Computed values

* amorphous Hf2Si2O5N2, reaction Hf-N + H2 → Hf-H + H-N of one molecule with one Hf-N bond, at one 2.41 Å bond picked as typical, with the attacked Hf bonded to 5 O and 3 N, and the leaving N to 2 Si and 2 Hf at angles of 90°, 97° and 129° to the bond, with the molecule beside it, before it reacts: r2SCAN+rVV10 (remark: a learned potential made the glass) distance from the attacked Hf to the leaving N 2.42 Å, distance from the attacked Hf to the molecule's attacking H 4.28 Å, distance from the molecule's attacking H to the transferred H 0.75 Å, distance from the leaving N to the transferred H 3.20 Å